First-principles data

Crystal & Symmetry & Case & Method & Remark & Result \\
\hline
dissociative electron attachment to gas-phase AlCl(NCO) forming NCO⁻ and AlCl & - & - & r²SCAN-D4//ωB97X-D3(BJ) & not checked against measurements & thermochemical threshold energy at 0 K 0.04 eV \\
clean Cu(111) & - & C atom (bonded to 2 H and 2 C; one of 2 alike) of intact adsorbed BuNH2, coverage 1.14 per nm² & r²SCAN+rVV10 & - & bond length C-H 1.10 Å; bond length C-C 1.52 Å; height above the adsorbate-free surface's top heavy atom 3.6 Å \\
gaseous GaH3(CO) & - & name: carbonyltrihydridogallium & binary-encounter-Bethe (BEB) theory on Hartree-Fock orbitals with an ωB97M-V threshold & not checked against measurements & peak total electron-impact ionization cross section 6.86 Å²; electron energy at the peak of the ionization cross section 78 eV \\
Ru_4 on TiN(111):O, with O in all sites of the next N layer & - & unreacted with the surface & r²SCAN+rVV10 & this method missed its lab check; its magnetic state differs between methods; an idealized termination & energy of the heaped or upright form less the flat-lying form 0.11 eV \\
T2-molybdenum borosilicide & - & r2SCAN structure & LAK + Boltzmann transport with a constant relaxation time & the same calculation in r2SCAN missed its lab check on Hall coefficients for a constant mean free path & ordinary weak-field Hall coefficient at 295 K (negative if electron-like) (field along a) -0.735 ×10⁻¹⁰ m³/C; ordinary weak-field Hall coefficient at 295 K (negative if electron-like) (field along c) -2.87 ×10⁻¹⁰ m³/C; ordinary weak-field Hall coefficient at 295 K (negative if electron-like) (averaged over directions) -1.45 ×10⁻¹⁰ m³/C \\
gaseous W(NtBu)(NMe2)2 & - & name: (tert-butylimido)bis(dimethylamido)tungsten & ωB97M-V//ωB97X-D3(BJ) & - & W 5d share of the orbital emptied by vertical ionization 67 %; W 6s share of the orbital emptied by vertical ionization 30 %; root-mean-square radius of the orbital emptied by vertical ionization 1.5 Å \\
amorphous SiO2 with 4.1 OH per nm² & - & tricarbonyl(trimethylenemethane)ruthenium adsorbed on a full inhibitor layer of methanesulfonic acid (bound by MeSO3H + OH* → CH3SO3* + H2O; 3.4 per nm²), 1.45 nm² cell, gas at 10 Pa & transition-state theory on r²SCAN+rVV10 & not checked against measurements; one patch of a glass that a learned potential made; the slab has a lower form; with estimated vibrations & log10 of the equilibrium fractional coverage by the intact molecule, ignoring reactions (250 °C) -8.0 \\
gaseous [Bi(OMe)3]2 & - & - & PBE0-D3(BJ) & - & dipole moment 0.01 D; HOMO energy -7.29 eV; theoretical HOMO-LUMO gap 6.26 eV; zero-point energy 655.3 kJ/mol; standard entropy at 298 K 697 J/(mol K); harmonic wavenumber of the strongest infrared band 447 cm-1 \\
antipolar orthorhombic (Pbca) HfO2 & - & clamped to the polar phase's (111) plane at +3% biaxial strain, in its own lowest orientation & DFT-LDA & not checked against measurements & theoretical band gap 4.1 eV \\
amorphous In-Ga-Zn-O (In:Ga:Zn = 4:2:3) & - & In atom (with a share of the trapped electrons; neighbours O at 2.12, 2.20, 2.21, 2.23 and 2.29 Å; nearest metal In at 2.81 Å; 2.09 Å from the defect) at an O vacancy (charge 0; the missing O was bonded to 3 In; nearest metals In at 1.5 Å, In at 2.1 Å, In at 2.5 Å, Zn at 2.8 Å and Zn at 3.3 Å) & LAK ΔSCF on r²SCAN geometries & not checked against measurements; a learned potential made the glass & core-level In 3d binding-energy shift (relative to its element's mean in the defect-free film) -0.52 eV \\
CoH(PF3)2 adsorbed on Co/Si-terminated CoSi(100) & - & - & r²SCAN+rVV10//rev-vdW-DF2 & the same calculation in rev-vdW-DF2 missed its lab check; the slab's lower magnetic state isn't used & formation energy (against Co(s), HF(g), PH3(g) and H2(g)) -6.31 eV \\
Lu-substituted wurtzite AlN (33.3% cation-site substitution) & - & (0001) film at -1% biaxial strain, one quasi-random Al32Lu16N48 cell & r²SCAN+rVV10 & this method missed its lab check & optical permittivity perpendicular to c 5.02; optical permittivity along c 5.18 \\
Bi₂Nb₃S₆ & P6₃/mcm, No. 193 & r2SCAN structure & GGA-PBEsol & - & product ρλ of resistivity and mean free path (constant mean free path, along a) 29.3 ×10⁻¹⁶ Ω m²; product ρλ of resistivity and mean free path (constant mean free path, along c) 54.9 ×10⁻¹⁶ Ω m²; product ρλ of resistivity and mean free path (constant mean free path, from the conductivity's mean over directions) 34.7 ×10⁻¹⁶ Ω m² \\
the gas-phase dissociative electron attachment e⁻ + SiMe3Et → SiMe3⁻ + C2H5 & - & - & PBE0-D3(BJ)//ωB97X-D3(BJ) & not checked against measurements & thermochemical threshold energy at 0 K 2.86 eV \\
amorphous indium zinc oxide (In:Zn = 2:1 in atomic ratio) with interstitial hydrogen & - & - & r²SCAN & a learned potential made the glass; not checked against measurements & standard deviation over sites of the lowest single-hop barrier (charge +1, the proton moves to another O) 0.29 eV \\
AlN(101̄0) with coadsorbed NH₂ and H, one on each first-layer Al and N atom, respectively & - & surface N atom (bonded to 2 H and Al, and to Hf of the adsorbate; donating an H bond to N; 0.1 Å above the adsorbate-free surface's top heavy atom) beside the adsorbed product of the step N-H* + Hf(NEtMe)4 → N-Hf(NEtMe)3* + HNEtMe, coverage 1.08 per nm² & r²SCAN+rVV10 & the product may have lower forms & bond length N-H 1.02 Å; bond length N-Al 1.88 Å; bond length N-Hf (to the adsorbate) 2.41 Å; hydrogen-bond length from H to its acceptor (donated to N) 2.24 Å \\